6R-plumbous iodide (#166), carriers: holes; PBEsol, with HSE06's band energies; hole mobility from full matrix elements, along the best axis: 25 cm²/(V s); hole mobility in the basal plane: 21 cm²/(V s); hole mobility along c, where the crystal is tetragonal, trigonal or hexagonal: 25 cm²/(V s); weighted hole mobility, the mobility times the density-of-states mass to the power 3/2: 11 cm²/(V s); momentum relaxation time of holes: 9 fs; size of the Seebeck coefficient with 10¹⁸ holes per cm³, by that model: 420 μV/K
cubic perovskite CsMgH3, carriers: holes; PBEsol, with HSE06's band energies; hole mobility from full matrix elements, along the best axis: 150 cm²/(V s); weighted hole mobility, the mobility times the density-of-states mass to the power 3/2: 290 cm²/(V s); momentum relaxation time of holes: 58 fs; size of the Seebeck coefficient with 10¹⁸ holes per cm³, by that model: 500 μV/K; acoustic phonons' share of the holes' resistance, to the nearest 5%: 10 %; holes' density-of-states mass on HSE06's bands: 1.55 mₑ